Computed values

Calculations on gaseous Ge(OH)(Me-amd) (name: (N,N'-dimethylacetamidinato)(hydroxo)germanium) with G0W0@ωB97X-D3(BJ)//ωB97X-D3(BJ) (remark: not checked against measurements) yield an EB of occupied level 18 (numbered from the HOMO, degenerate levels grouped) of 21.5 eV, an EB of occupied level 19 (numbered from the HOMO, degenerate levels grouped) of 23.4 eV, an EB of occupied level 20 (numbered from the HOMO, degenerate levels grouped) of 24.2 eV, an EB of occupied level 21 (numbered from the HOMO, degenerate levels grouped) of 26.8 eV, an EB of occupied level 22 (numbered from the HOMO, degenerate levels grouped) of 29.4 eV and an EB of occupied level 23 (numbered from the HOMO, degenerate levels grouped) of 29.7 eV.